amorphous oxide of In and Zn in the atomic ratio 1:5, Zn atom (neighbours O at 1.87, 1.96, 2.04, 2.07 and 2.45 Å; nearest metal Zn at 2.74 Å; 3.59 Å from the defect) at interstitial H (charge +1; as a hydroxyl; nearest metals Zn at 2.2 Å, Zn at 2.3 Å, Zn at 2.4 Å, Zn at 2.5 Å and Zn at 2.6 Å) by HSE06 ΔSCF on r2SCAN geometries (remark: not checked against measurements; a learned potential made the glass; without the cell's charged background, about 0.2 eV higher per unit of positive charge) => Zn 2p binding energy relative to the average for zinc in the defect-free film 0.02 eV
H-phase MoTe2 monolayer supported on a polar α-In2Se3-like Ga2Te3 monolayer, 2×2 on √3×√3 cells, rotated by 30°, the polar layer strained to fit, the polar layer's dipole away from H-MoTe2, which lies on its sixfold side by r2SCAN+rVV10 (remark: not checked against measurements) => interlayer cohesive energy 15.96 meV/Å², vertical distance between the nearest atomic planes of adjacent layers 3.790 Å, out-of-plane electrostatic potential difference Δφ, vacuum above minus below -0.788 V, electron transfer from the polar layer to H-MoTe2 -2.42 ×10¹² cm⁻²
amorphous Ga-Zn oxide (Ga:Zn = 5:1), O atom (bonded to 3 Ga; 2.99 Å from the defect) (the lower in coupling of 2 such) at interstitial H (charge -1; as H on metal; nearest metals Ga at 1.6 Å, Zn at 1.9 Å, Ga at 3.0 Å, Ga at 3.2 Å and Ga at 3.2 Å) by DFT-r2SCAN (remark: such values missed their lab check; a learned potential made the glass; usually not the lowest form at this charge) => ¹⁷O quadrupole coupling constant (C_Q) 3.73 MHz, quadrupolar asymmetry parameter η_Q 0.61
4H-carborundum, pair made of S replacing C and vanadium replacing Si, 4H polytype, charge +2, spin 1/2, on the quasi-cubic site of C and the quasi-cubic site of Si, about Cs symmetry, nucleus: Si with 4 C at 1.86 to 1.93 Å, 2.67 Å from the atom with the most spin, mean of 2 alike by DD-PBE0 on HSE06 geometries (remark: the isotropic part lacks core polarization) => ²⁹Si isotropic hyperfine coupling constant -30.8 MHz, axial spin-dipolar term b of the ²⁹Si A-tensor (A∥ = a_iso + 2b) -1.33 MHz
beta-trisilicon tetranitride [P63/m, hexagonal], Tc_Si defect, net spin 1 μB at charge -2 and 0 μB at charge -3, in a metastable form at charge -2 by DFT-r2SCAN (remark: one charge is never the lowest (negative U); from an extrapolated curve; such barriers missed their lab check, and real ones can be far lower) => classical thermal barrier for hole capture from the 1D configuration-coordinate model, starting charge state -3 2.33 eV
hydroxylated monoclinic HfO2(-111) surface (2.3 terminal OH/nm², 2.3 bridging OH/nm²), C atom (in C4H12NSi; bonded to 2 H, N and C; one of 2 alike) of the adsorbed product of the step O-H* + SiH2(NEt2)2 → O-SiH2(NEt2)* + HNEt2, coverage 0.76 per nm² by HSE06 ΔSCF on r2SCAN+rVV10 geometries (remark: its lab check passed, but had no case like this; the product may have lower forms) => binding energy E_b of the carbon 1s level with respect to the vacuum level of the surface without adsorbates (calibrated to one measured line) 290.47 eV
amorphous In-Ga-Zn-O (In:Ga:Zn = 10:1:1), 10 non-hydroxyl O atoms (those within 4 Å of the defect) at interstitial H (charge -1; as a hydroxyl; nearest metals In at 2.6 Å, In at 2.6 Å, In at 2.8 Å, In at 2.9 Å and Zn at 2.9 Å) by DFT-r2SCAN (remark: not checked against measurements; a learned potential made the glass; metals trap two of the electrons, and in HSE06 such forms are almost never as stable as charge +1; includes a lasting rearrangement of the glass; without the cell's charged background, about 0.2 eV higher per unit of positive charge) => site-averaged initial-state O 1s CLBE shift relative to the same sites without the defect -0.08 eV
amorphous In-Ga oxide (In:Ga = 1:2), In atom (neighbours O at 2.09, 2.11, 2.16, 2.18, 2.22 and 2.29 Å; nearest metal Ga at 2.88 Å; 4.66 Å from the defect) at an O vacancy with one H 2.5 Å away (charge 0; as H on metal; the missing O was bonded to 1 In and 3 Ga; the metals nearest to the vacant site are Ga at 1.8 Å, Ga at 2.0 Å, Ga at 2.3 Å, In at 2.6 Å and Ga at 3.2 Å) by DFT-r2SCAN (remark: not checked against measurements; a learned potential made the glass; this method's Ga and In couplings were 30 to 70% too small in two measured radicals; the isotropic part lacks core polarization; this form is never the stable one in HSE06) => ¹¹⁵In isotropic hyperfine coupling constant 62.5 MHz, ¹¹⁵In A-tensor principal value (smallest by absolute value) 61.4 MHz, second-strongest principal hyperfine coupling to the indium-115 nucleus 61.7 MHz, principal ¹¹⁵In hyperfine coupling constant of greatest magnitude 64.5 MHz
O on C's site with added H near the interface of nitrided SiO2 on the polar faces of 4H-SiC, 6.8 Å into the 4H-SiC from interface 1, the Si face, (0001), of 4H-SiC against nitrided SiO2 by DFT-r2SCAN (remark: one site in one model; a metastable level in HSE06; the passivant doesn't stay bonded at the defect; the same calculation in HSE06 missed its lab check) => thermodynamic transition level ε(+3/+2) relative to the 4H-SiC valence band maximum 1.11 eV
reaction NiCp(NO)(g) + Si2H6(g) → NiSi2(s) + 1/3 CpH(g) + 2/3 C2H2(g) + HCN(g) + CO(g) + 10/3 H2(g) by CCSD(T) with measured sublimation enthalpies and rev-vdW-DF2's formation energy of the solid => ΔH_rxn(298 K) -1.05 eV
Rh(CH2CHCH2)3 on H-precovered Rh(211) (11.2 H/nm²), 1.78 nm² cell by RPBE//rev-vdW-DF2 (remark: the same calculation in rev-vdW-DF2 missed its lab check on clean surfaces) => adsorption energy (negative values indicate binding) 0.26 eV
gas-phase abstraction Mo((CH3)3CN)2Cl2 + CH3 → Mo(CH3C(CH2)(CH3)N)((CH3)3CN)Cl2 + CH4 by ωB97X-D3(BJ) => r(C–H) for the bond formed in the second product 1.10 Å, C–H Mayer bond order in the second product (new bond) 1.00, net charge on C in the second product from Hirshfeld population analysis -0.17 e
interstitial H in amorphous In-Sn oxide (In:Sn = 1:1), mean over sites, Fermi level at the conduction band minimum, against ½H2 by DFT-HSE06 (remark: a learned potential made the glass; not checked against measurements) => charged-state formation energy (q = +1) -1.31 eV, DFE in charge state -1 (hydride only in charge state -1) 1.73 eV
near-interface W_Ga plus H in an a-HfO2/a-InGaZnO4 stack, 6.1 Å into the amorphous InGaZnO4 from interface 1 by DFT-r2SCAN (remark: one site in one model; includes a wider rearrangement of the stack; an unsure charge correction; not checked against measurements) => reaction energy for defect passivation using H2 molecules as source or sink of atoms, Fermi level at the middle of the amorphous InGaZnO4 band gap (exothermic negative) -1.61 eV
Si(110) with adsorbed H covering the rest of the surface, band of the bend of SiH bonded to Ge and two Si (mixed with the bend of SiH bonded to three Si; 2 modes per cell) beside the reacting site before the step SiH2Cl2(g) → SiH2Cl* + Cl* (at two bonded surface atoms (bare Si and bare Ge)), 1.3 nm² cell by DFT-PBEsol (remark: not checked against measurements) => IR intensity per cell with the field normal to the surface 0.2 km/mol
RuCl2(CO)3 on Zn-precovered Ru(0001) (15.7 Zn/nm²), 1.59 nm² cell by RPBE//rev-vdW-DF2 (remark: the same calculation in rev-vdW-DF2 missed its lab check on clean surfaces; it may split as it lands; an adsorbed state may be short-lived; the clean surface's cell may differ in width) => change in adsorption energy relative to the clean surface (positive = weaker binding) 1.93 eV
amorphous In-Ga-Zn-O (In:Ga:Zn = 1:4:1), Zn atom (bonded to 5 O; 3.00 Å from the defect) at interstitial H (charge +1; as a hydroxyl; nearest metals Ga at 2.4 Å, Ga at 2.4 Å, Ga at 2.8 Å, Zn at 3.0 Å and Ga at 3.1 Å) by DFT-r2SCAN (remark: not checked against measurements; a learned potential made the glass; without the cell's charged background, about 0.2 eV higher per unit of positive charge; with the core hole its sign may differ) => initial-state ΔBE(Zn 1s) vs. the Zn mean in the defect-free film -0.08 eV, initial-state chemical shift of the Zn 1s XPS binding energy from the same atom's defect-free value 0.03 eV
amorphous oxide of Ga and Zn in the atomic ratio 1:5, O atom (bonded to 5 Zn; 3.65 Å from the defect) at interstitial H (charge +1; as a hydroxyl; nearest metals Ga at 2.5 Å, Zn at 2.6 Å, Zn at 2.9 Å, Zn at 2.9 Å and Zn at 3.0 Å) by DFT-r2SCAN (remark: not checked against measurements; a learned potential made the glass; without the cell's charged background, about 0.2 eV higher per unit of positive charge; with the core hole its sign may differ) => initial-state ΔBE(O 1s) vs. the O mean in the defect-free film 0.03 eV, initial-state chemical shift of the O 1s XPS binding energy from the same atom's defect-free value 0.30 eV
borophosphosilicate glass with three B and two P to 14 Si (modelled as Si28B6P4O75), reaction B-O + H2S → B-SH + H-O of one molecule with one B-O bond, at one 1.38 Å bond picked as typical, with the attacked B bonded to 3 O, and the leaving O to 1 B and 1 P at an angle of 142° to the bond by r2SCAN on r2SCAN+rVV10 geometries (remark: the same calculation in r2SCAN+rVV10 missed its lab check on reaction energies; the glass is a bond-switching model) => overall reaction energy from the free gas molecule and guest-free glass to the product (negative if downhill) 1.18 eV
amorphous InGaZnO4 surface with OH at an areal density of 6.9 nm⁻², N atom (bonded to 2 C and Ga) of intact adsorbed Ga(NMe2)3, coverage 0.86 per nm² by r2SCAN on r2SCAN+rVV10 geometries (remark: one small patch, and a learned potential made the glass; the surface is metastable, as it has a lower form; a bond of the surface opens) => ground-state partial charge on N from Bader analysis -1.27 e, final-state Bader charge of N, including the core-hole charge -1.18 e, Bader electrons gained by the adsorbate upon core-hole creation (overestimates the charge transfer) 0.16
amorphous In-Ga-Zn-O (In:Ga:Zn = 1:1:2), 90 O atoms, defect-free, quenched sample 7 by LAK on r2SCAN geometries (remark: such values missed their lab check; a learned potential made the glass) => avg. ¹⁷O QCC magnitude (C_Q, all sites) 3.31 MHz, ¹⁷O QCC C_Q (mean magnitude over the 40 oxygen atoms coordinated to 3 metal centers) 4.48 MHz, ¹⁷O QCC C_Q (mean magnitude over the 49 oxygen atoms coordinated to 4 metal centers) 2.34 MHz
α-aluminium oxide [R-3c, rhombohedral], Mg_Al-Zn_Al complex, charge -1, spin 1/2, about C1 symmetry, nucleus: O with 2 Al at 1.86 to 1.97 Å, 1 Mg at 1.98 Å and 1 Zn at 2.08 Å, with the most spin by PBEsol on HSE06 geometries (remark: HSE06, which gave the structure, may spread the hole too far) => isotropic ¹⁷O hyperfine constant A_iso -21.8 MHz, ¹⁷O anisotropic HFCC A_aniso (A∥ = A_iso + 2A_aniso) -57.2 MHz, ¹⁷O NQCC -7.04 MHz, net spin within the atom's Voronoi cell 0.360 electrons
amorphous oxide of In and Zn in the atomic ratio 1:3, Zn atom (bonded to 4 O; 3.61 Å from the defect) at an O vacancy (charge +2; the missing O was bonded to 1 In and 3 Zn; nearest metals Zn at 2.1 Å, Zn at 2.1 Å, In at 2.5 Å, Zn at 2.8 Å and In at 3.3 Å) by DFT-r2SCAN (remark: not checked against measurements; a learned potential made the glass; without the cell's charged background, about 0.2 eV higher per unit of positive charge; with the core hole its sign may differ) => initial-state ΔBE(Zn 1s) vs. the Zn mean in the defect-free film 0.21 eV, initial-state chemical shift of the Zn 1s XPS binding energy from the same atom's defect-free value 0.07 eV
gas-phase dissociative electron attachment e⁻ + SnMe3(NiPr2) → SnMe3 + NiPr2⁻ by B2GP-PLYP-D3(BJ)//ωB97X-D3(BJ) (remark: not checked against measurements) => thermodynamic threshold (T = 0 K) 1.99 eV
copper (Cu) [Fm-3m, cubic], random distribution of Zn on the Cu sublattice, 12.0 per 100 lattice sites, atoms at rest, averaged over directions by PBEsol + Kubo-Greenwood => residual (zero-temperature) resistivity 1.9 micro-ohm cm, ratio of residual resistivity ρ_0 to defect content 0.16 μΩ cm per % of sites
SrTiO3-based perovskite alloy with 4 Nd on the Sr sublattice and 4 Al on the Ti sublattice per 8 formula units, one quasi-random cell, stress-free, space group Cc, pseudocubic axes a ≤ b ≤ c, single domain at 0 K and fixed strain by DFT-PBEsol (remark: the same calculation in r2SCAN+rVV10 missed its lab check; omits the quantum motion that keeps real SrTiO3 non-polar) => smallest principal component of the static permittivity tensor 38.3, second-largest principal static dielectric constant 42.5, static relative permittivity ε_r (maximum principal value) 55.9
dissociation of adsorbed N2O into adsorbed N2 and O on CO-precovered Mo(110) (10.7 CO per nm²), 1.12 nm² cell by harmonic transition-state theory on r2SCAN+rVV10//rev-vdW-DF2 (remark: the same calculation in rev-vdW-DF2 missed its lab check on clean surfaces' barriers; an adsorbed state may be short-lived; the layer rearranges into a higher form than its reference, and a lower one may exist) => log10 of the rate constant of the forward reaction in s⁻¹ at 200 °C 11.2, log10 of the rate constant of the forward reaction in s⁻¹ at 300 °C 11.5, log10 of the rate constant of the forward reaction in s⁻¹ at 400 °C 11.8
SiH2Cl2 on the Ni-terminated (100) surface of δ-Ni2Si (axes b < a < c) bearing 13.4 Si atoms per nm², 1.05 nm² cell by RPBE//rev-vdW-DF2 (remark: the same calculation in rev-vdW-DF2 missed its lab check on clean surfaces) => adsorption energy (negative values indicate binding) 0.25 eV
shorted metal-ferroelectric-metal structure of Pca2_1 Hf0.5Zr0.5O2(001) with Ti-terminated TiN(111) as top and bottom electrodes, 8 cation planes thick, ordered alloy, rock-salt TiN strained to fit the film, abrupt single-domain model, polarization counted from cubic fluorite, with 1/2 O added and 1/2 H added for each outermost cation at its top interface, polarized away from the top interface by LDA on r2SCAN+rVV10 geometries (remark: not checked against measurements; the film became distorted at an interface) => through-thickness electric field in the film (positive along P, negative against it) -2.1 MV/cm
H loss from Si2H6* to give SiH3SiH2* and H* on the Si-terminated (10-12) facet of NbSi2 already carrying 5.2 I adatoms per nm², 1.53 nm² cell by optB88-vdW//rev-vdW-DF2 (remark: the same calculation in rev-vdW-DF2 missed its lab check on clean surfaces' barriers; the layer rearranges into a higher form than its reference, and a lower one may exist; no saddle, as the path falls straight to the products) => proposed-path peak energy vs. separately adsorbed products 0.73 eV
hafnium zirconate (HfZrO4) [Pc, monoclinic], Ta_Hf-H_i complex, net spin 0 μB at charge +2 and 1 μB at charge +1 by HISS (remark: one charge is never the lowest (negative U); the pair isn't bound at some charges; this method missed its lab check) => (+2/+1) double donor level above the valence band 4.97 eV, (+2/+1) double donor level below the conduction band 1.52 eV
wurtzite aluminium nitride [P63mc, hexagonal], Zr_Al-v_Al complex, charge -1, spin 1/2, about C1 symmetry, nucleus: Al with 4 N at 1.88 to 1.90 Å, 4.6 Å from the atom with the most spin by DD-PBE0 on HSE06 geometries (remark: the isotropic part lacks core polarization) => isotropic component of the aluminum-27 hyperfine interaction 5.55 MHz, b(²⁷Al) = (A_∥ − A_iso)/2 1.12 MHz